AsP (P213) by r2SCAN => atomic volume 21.8 Å3/atom
ilmenite-type sodium niobate (R3̄, #148) by PBEsol => mass per unit volume 4.25 g cm⁻³, energy above the lowest-energy combination of other phases -46 meV atom⁻¹ [experiment: NaNbO3 (orthorhombic, Pbcm): density = 4.55 g/cm³]
bismuth iridium oxide Bi₆IrO₁₂ (R3̄, #148) by r2SCAN => spin-spiral stabilization energy relative to the most stable collinear configuration 0.0 meV per magnetic atom, fraction of the spin-twist energy cost canceled by competing exchange interactions 0.00 %, canting angle from collinear alignment of the spin spiral's closest spins that rotate relative to each other 0.00 deg, turn angle per unit length of the magnetic spiral 0 ° per nm
Bi₂Sn₃Te₂S₄ (R3̄m, #166) by r2SCAN+rVV10 => magnetization M 0.00 μ_B/atom
Ag₃ScGeO₅ (P2/c, #13) by r2SCAN => formation energy per atom -1.55 eV per atom
nickel molybdenum telluride NiMo₃Te₄ (P1, #1) by r2SCAN+rVV10 => mass per unit volume 7.80 g cm⁻³, energy above the lowest-energy combination of other phases 14 meV atom⁻¹, cohesive energy (E_coh) 4.36 eV per atom, density of states at the Fermi energy 0.19 per eV per atom
La₃Pt₂Au₃Bi intermetallic (P6̄2m, #189) by PBEsol => mass per unit volume 12.64 g cm⁻³, density of states at the Fermi energy 0.44 per eV per atom
Fe₆CoRhPt intermetallic (P3̄m1, #164) by r2SCAN => magnetization M 2.36 μ_B/atom